Crystal	System	Functional	Remark	Removal energy of the most easily removed site found, with surface species providing any ligands [eV]
hexagonal 4H-SiC(11-20), initially bare, with Cl adsorbed at 11.2 per nm²	removal of one surface atom as SiCl3(g), 1.07 nm² cell	rev-vdW-DF2//r2SCAN+rVV10	not checked against measurements; a rebuilt layer, which a real surface needn't reach; an upper bound	2.68
GaAs (110) surface, bare before adsorption, with 0.7 × 10¹⁴ O atoms/cm² adsorbed	removal of one surface atom as GaO(g), 1.35 nm² cell	r2SCAN+rVV10	not checked against measurements; a rebuilt layer, which a real surface needn't reach; an upper bound	6.55